[HSE] stibnite Sb2S3 (Pnma), interstitial ruthenium atom (remark: a lower state may be missing; less sure for a partly filled d or f shell; a charge may not be stable; an unsure finite-size correction; this method missed its lab check): (3+/6+) charge transition level above the VBM = 0.16 eV, (3+/6+) charge transition level below the CBM = 1.68 eV
[GGA-PBEsol] a-InGaZnO4 terminated by OH at an areal density of 6.9 nm⁻², band of the O-H stretch of hydrogen-bonded OH bonded to Ga and In (one mode per cell) at the reacting site before the step O-H* + O-AlCl2* → (O)2AlCl* + HCl (earlier: AlCl3 monomer binds at O-H and loses Cl as HCl), cell covering 1.2 square nanometres (remark: one small patch, and a learned potential made the glass; other bonds also changed, which the equation doesn't show): mean bond length ⟨r⟩ of the stretching bonds = 1.003 Å
[DD-PBE0 on HSE06 geometries] ferroelectric orthorhombic HfO2, substitutional yttrium on the hafnium site adjacent to substitutional tantalum on the hafnium site, charge -1, spin 1/2, about C1 symmetry, nucleus: Y with 7 O at 2.19 to 2.35 Å, part of the defect, 3.7 Å from the atom with the most spin (remark: hardly checked against measurements for such a metal; the electron may be partly the host's own; the isotropic part lacks core polarization): isotropic part of the ⁸⁹Y hyperfine tensor = -0.19 MHz, A_dip(⁸⁹Y) (A∥ = A_iso + 2A_dip) = -0.09 MHz
[r²SCAN] Nb4N3 (I4/mmm), vacancy-mediated migration of hafnium, substitutional on the Nb site, paired with V_Nb (remark: not checked against measurements; activation energies built on it missed their lab check): activation energy for migration within the (001) plane = 4.05 eV, upper limit on the migration energy for diffusion in all three dimensions = 4.56 eV, highest transition-state energy among the impurity hops, referenced to the ground-state impurity–vacancy complex = 3.27 eV
[HISS] GaN, interstitial hydrogen atom adjacent to substitutional manganese on the gallium site, μ_tot(q = +1) = 4 μB, μ_tot(q = 0) = 5 μB: generalised configuration coordinate offset ΔQ between the +1 and 0 charge states = 1.72 amu^½ Å, largest atom displacement on changing charge state, +1/0 = 0.19 Å
[r²SCAN with half a core hole] In-Zn-O in the amorphous phase (In:Zn at. ratio 1:5), O atom (neighbours Zn at 1.89 Å (which has 4 O), Zn at 1.92 Å (4 O), Zn at 1.95 Å (4 O), Zn at 2.39 Å (5 O)), quenched structure 2, no defects, broadening of 1 eV, energy axis shifted so the ZnO peak matches experiment (remark: such values missed their lab check; a learned potential made the glass): O K-edge XANES onset energy at σ = 0.25 Mb = 531.57 eV, O K-edge absorption centroid position in the 528–548 eV window = 538.65 eV, E_peak (O K-edge XAS, peak 1 of 2) = 534.0 eV, position of the 2nd of 2 oxygen K-edge absorption peaks = 537.4 eV
[TASK] interstitial O near the interface of amorphous Al2O3 on amorphous SiO2, 0.9 Å into the amorphous Al2O3 from interface 2, bonded to 4 Al at charge +2, bonded to 4 Al at charge -2 (remark: one site in one model; the defect moves or rebonds away from this site; not converged with the cell's size; an unsure charge correction; the same calculation in HSE06 missed its lab check): U_eff (q = +1) = 0.30 eV
[r²SCAN on HSE06 geometries] α-Al2O3 (R-3c), interstitial oxygen adjacent to substitutional yttrium on the aluminum site, charge -1, spin 1/2, about C1 symmetry, nucleus: Al with 6 O at 1.84 to 2.02 Å, 1.84 Å from the atom with the most spin (remark: this charge is never the stable one): aluminum-27 nuclear quadrupole coupling eQV_zz/h = -5.01 MHz, ∫(ρ↑ − ρ↓) dV over the atom's Voronoi cell = -0.007 electrons
[PBEsol on HSE06 geometries] rutile TiO2, substitutional technetium on the titanium site, charge -2, spin 3/2, about Cs symmetry, nucleus: O with 3 Ti at 1.87 to 2.03 Å, 4.58 Å from the atom with the most spin (remark: this charge is never the stable one): isotropic part of the ¹⁷O hyperfine tensor = 1.52 MHz, axial component of the ¹⁷O hyperfine tensor, (A∥ − A_iso)/2 = -0.71 MHz, ∫(ρ↑ − ρ↓) dV over the atom's Voronoi cell = 0.012 electrons
[PBEsol ΔSCF on r²SCAN geometries] β-Ga2O3 (C2/m), substitutional zinc on the gallium site adjacent to substitutional titanium on the gallium site, charge 0, on the Ga site with 6 O at 1.94 to 2.07 Å, atom: Ti with 6 O at 1.82 to 2.15 Å, part of the defect (remark: such values missed their lab check, which had only other elements; less sure, as charge may have moved towards the hole): Ti 2p core-level binding energy shift relative to substitutional Ti on the Ga site in charge state +1 = -0.57 eV
[harmonic transition-state theory on optB88-vdW//rev-vdW-DF2] the reaction SiCl3I* → SiCl2I* + Cl* on Sc/Si-terminated ScSi(010) (axes c < a < b) (remark: the same calculation in rev-vdW-DF2 missed its lab check on barriers; it probably has a faster way to split; only an estimate, as no saddle converged; a reactant or product has no intact minimum): log₁₀(k_−1/s⁻¹), reverse step, per site with θ = 1 for each reacting adsorbate, T = 300 °C = -25.0
[ωB97M-V/C-PCM//B3LYP-D4 with no outer waters] conversion of [As(H2PO4)(OH)2] to [As(H2PO4)2(OH)] in water with uptake of H3PO4 and release of H2O, ligand, in any protonation state: phosphate (remark: not checked against measurements, and ωB97M-V/SMD's mean absolute error on binding constants is 9.3 log units): log K at 25 °C = 1.3